bare W(110), MoCl5 adsorbed on a full inhibitor layer of aniline (bound by aniline → C6H6N* + ½ H2; 2.0 per nm²), less one molecule per cell,, 1.48 nm² cell
functional: r2SCAN+rVV10
d(Mo_ads–W_surf), shortest: 2.64 Å
d(Cl_ads–W_surf), shortest: 2.46 Å
z-position of the precursor Mo relative to the top heavy atom of the undisturbed layer: -0.1 Å
net molecular charge in the adsorbed state (Bader partitioning): -1.89 e